First-principles data

## Ti₂CoNi₂Si₁₀ (R3̄m), neutral Ti-on-Si antisite (Ti_Si) (next to 1 Ni, 3 Si and 3 Ti), 45-atom cell, from the pure elements
PET-OMat-S (machine-learned potential) results
formation enthalpy: 1.28 eV